First-principles data

Compound; Symmetry; System; Method; Remark; Result
Ba7Bi3O2; I4/mmm; neutral N interstitial, 24-atom cell; LDA; -; DOS near EF (about ±0.4 eV) 0.352 states/eV per atom
Sc7Te; Cmcm; I substituting for Te, 1 in 4; PBEsol; doubtful: it relaxed to a cell whose proportions differ from the given one's by over 8%; DOS near EF (about ±0.4 eV) 1.288 states/eV per atom
Ir3Rh3Pt2Al8; Fmm2; -; AM05; -; DOS near EF (about ±0.4 eV) 0.277 states/eV per atom
Ti2Nb2MoNi; P4mm; -; rVV10; -; DOS near EF (about ±0.4 eV) 1.107 states/eV per atom
BaYMn4P4; P4/mmm; -; r2SCAN+rVV10; -; "DOS near EF (about ±0.4 eV) 0.422 states/eV per atom; spin polarization near EF 3.32 %; maximum local spin moment 2.146 μB"
Au4Ag; I4/m; -; r2SCAN+SOC; -; DOS near EF (about ±0.4 eV) 0.271 states/eV per atom
ScIr2In; Fm-3m; neutral Sc-on-In antisite, 32-atom cell; vdW-DF3-opt2; doubtful: the average over energy may be far from the value at the Fermi level itself, and can even change the other way; DOS near EF (about ±0.4 eV) 0.328 states/eV per atom
GeS (germanium monosulfide); Amm2; -; HSE06; -; DOS near EF (about ±0.4 eV) 0.042 states/eV per atom
Nb5Pt; P-1; -; HSE03; -; DOS near EF (about ±0.4 eV) 0.666 states/eV per atom
TiPd6Ni; P4/mmm; -; r2SCAN; -; DOS near EF (about ±0.4 eV) 1.238 states/eV per atom
PdIn; C2/m; Pd(In)× center (next to 5 In and 6 Pd), 30-atom cell; HSEsol; -; DOS near EF (about ±0.4 eV) 0.326 states/eV per atom
RuNi8; I4/mmm; -; rev-vdW-DF2; -; "DOS near EF (about ±0.4 eV) 1.515 states/eV per atom; spin polarization near EF -29.70 %; maximum local spin moment 1.057 μB"